Computed values

Task: estimate the r2SCAN+SOC result for a neutral missing N atom (next to 6 Ta) in trigonal Ta₃Nb₂C₂N₃ (space group P3m1) (supercell of 40 atoms).
Answer: DOS within ~0.4 eV of EF 0.421 states/eV per atom

Task: estimate the HISS result for neutral W on the vanadium site in tetragonal V₄W₅ (space group I4/mmm) (supercell of 27 atoms).
Answer: DOS within ~0.4 eV of EF 0.608 states/eV per atom

Q: What does DFT (PBEsol) give for Sb substituting for Sn in SnGe3 (space group I-42d) (1 in 8)?
A: The DOS within ~0.4 eV of EF is 0.151 states/eV per atom.

Q: What does hybrid DFT (HSE06) give for Sb at the Sn position in triclinic La₈CuSn₂ (space group P1̄) (1 of 6 replaced)?
A: The DOS within ~0.4 eV of EF is 0.822 states/eV per atom.